Simulation summary

| formula | case | theory | remark | energy change of the surface reaction, each species adsorbed on its own [eV] |
|---|---|---|---|---|
| the reaction Ni(tmeda)Cl2* + AlH2* → Ni(tmeda)Cl* + AlH2Cl* on Al/Ni-terminated NiAl(110) | tmeda: tetramethylethylenediamine | r2SCAN+rVV10//rev-vdW-DF2 | this method puts whole depositions too far uphill | -1.17 |